Simulation summary

Task: estimate the DFT (r2SCAN) result for KNaCa2Re2O10 in P4/nmm.
Answer: average volume per atom 17.3 Å³/atom

Q: What does hybrid DFT (HSE06) give for Be2PoTe in P-4m2?
A: The calculated Eg is 2.09 eV.

Task: estimate the a learned potential, in random cells that it relaxed and DFT didn't result for Ga5Al3TiO14 in P1 (pair: Al Ga).
Answer: ordering energy ΔE_ord from a machine-learned interatomic potential, in cells optimised with that potential and not with DFT 0.0 meV atom⁻¹

Task: estimate the DFT (r2SCAN) result for PtSn4Te2 in P-3m1.
Answer: bulk modulus K 41 GPa

Task: estimate the r²SCAN+D4 result for Nb5Te2Br8 in C2/m.
Answer: E_f -0.95 eV atom⁻¹

Q: What does DFT (r2SCAN) give for the BaSrSiO4 (010) surface in Pnma?
A: The surface energy per unit area is 0.92 J m-2.

Task: estimate the DFT (r2SCAN) result for HfIr3 in P6_3/mmc.
Answer: E_f -0.83 eV atom⁻¹

Q: What does DFT (r2SCAN) give for the Pb2Mn2O7 (331) surface in Fd-3m?
A: The surface energy per unit area is 0.67 J m-2.

Q: What does r²SCAN+rVV10 give for SrScSb in P4/nmm?
A: The total magnetic moment per atom is 0.58 μ_B/atom.

Task: estimate the r²SCAN+rVV10 result for TiTaTe4 in P2/m.
Answer: mass density 7.46 g/cc, formation energy ΔEcp relative to the most competing phases 16 meV atom⁻¹, cohesive energy Ec 4.49 eV atom⁻¹ and density of states at the Fermi energy 0.54 per eV per atom

Task: estimate the hybrid DFT (HSE06) result for KAlTeSe in C2/c.
Answer: calculated minimum direct energy gap 3.47 eV and calculated SOC-corrected band gap 3.28 eV

Task: estimate the DFT (r2SCAN) result for Ti10Mo6N15 in Im-3m.
Answer: average volume per atom 9.8 Å³/atom